formula, case, method, remark, contribution of layer 1 from the bottom to the conduction band minimum [%], contribution of layer 2 from the bottom to the conduction band minimum [%], contribution of layer 3 from the bottom to the conduction band minimum [%], contribution of layer 4 from the bottom to the conduction band minimum [%]
a 4-layer stack of MoS2 in AbA BcB CaC BcB stacking, "sites lettered from the bottom, anions in capitals", HSE06 on r2SCAN+rVV10 geometries, not checked against measurements, 100, 0.00, 0.00, 0.00